Simulation summary

Q: What does HSE06 give for C8H32B6CrO2 in P21/c (at 1.5 GPa) (remark: not the ground state; doubtful: the cells may be in different spin or electronic states, so their differences needn't come from the stated change)?
A: The net moment is 0.08 μB/atom.

Q: What does PBEsol give for VMo₃B₄ in Pm?
A: The density of states within about 0.4 eV of the Fermi level is 0.505 states/eV per atom.